## Pb2ZrSnO6 in No. 25, ε_[100] = +1.5%, uniaxial
PBE results
calculated E_g: 2.5 eV